Computed values

pyridine* on clean Ru(10-10) (non-dissociative adsorption, θ = 1.09 nm⁻²) was studied in r2SCAN+rVV10 (remark: this method missed its lab check), where its adsorption energy (negative if bound) equals -3.25 eV.